DFT results

Q: What does GLLB-SC give for Pb4SSe2Te (#12) (+2% strain applied along the [010] axis)?
A: The calculated direct band gap is 0.948 eV.

Task: estimate the DFT (r2SCAN) result for Sn3SiO8 (#148) (+1% strain applied along the [11-20] axis).
Answer: calculated direct band gap 2.043 eV

As measured, unstrained GaAs (sphalerite, F-43m) has a band gap of 1.42 eV (298 K).
Q: What does GW (G₀W₀@PBE) give for wurtzite gallium arsenide (-1.5% strain applied along the [11-20] axis)?
A: The calculated direct band gap is 1.349 eV.

Task: estimate the GW (G₀W₀@PBE) result for SbF3 (Fm-3m).
Answer: calculated direct band gap 4.754 eV

Task: estimate the DFT-PBE result for SnSi2Ge3 (#119) (ε_biax = +1.5% in the (001) plane) (remark: doubtful: the gap is so narrow that the bands may be crossed or inverted).
Answer: calculated direct band gap 0.047 eV

Task: estimate the BLYP result for Li3AlAs2Mo2O14 (#2) (-2.4% strain applied along the [001] axis).
Answer: calculated direct band gap 2.832 eV

Task: estimate the GW (G₀W₀@PBE) result for ScIn3N4 (P3m1).
Answer: calculated direct band gap 1.035 eV

Task: estimate the r2SCAN+D3(BJ) result for GaAlNP (Cm) (-2% biaxial strain in the (010) plane).
Answer: calculated direct band gap 0.807 eV